tetragonal W$_3$Mo$_2$V [P4/mmm, tetragonal], on the lattice of VNb2W3 | DFT-r2SCAN | density of electronic states g(E) within roughly 0.2 eV on either side of the Fermi level 0.460 states/eV per atom